Simulation summary

Formula & Case & Theory & Remark & log10 of the reactive sticking coefficient at 300 °C, neglecting site blocking by the layer \\
\hline
AlH(CH$_3$)$_2$* → AlH(CH$_3$)* + CH$_3$* on Br-precovered, Al-terminated Al$_3$Ta(110) (7.2 Br/nm²) & supercell area of 1.4 nm² & harmonic transition-state theory on RPBE//rev-vdW-DF2 & the layer has a lower arrangement that the search missed; the surface itself rearranges; counts from the reactant's rearranged layer; the top may be too high, as its layer is in a higher form than the reactant's; may include a further rebuilding of the surface; any barrier to entering the layer is left out & -12.7 \\
Co(CO)$_4$* → Co(CO)$_3$* + CO* on H-precovered (12.8 nm⁻²) Co/Si-terminated CoSi(100) & supercell area of 1.17 nm² & harmonic transition-state theory on rev-vdW-DF2 & this method missed its lab check on clean surfaces' barriers; may be too fast, as any rise to the separated fragments isn't counted; further bonds break past the saddle & 0.0 \\